Calculated properties

formula  case  theory  mean distance to the nearest neighbour [Å]  height between the outermost atoms [Å]  shortest distance from Mo to its first shell of neighbours [Å]  longest distance from Mo to its first shell of neighbours [Å]
MoSeTe  sheet, biaxially strained in plane by +1.5%  DFT-PBEsol  2.599  3.887  2.500  2.846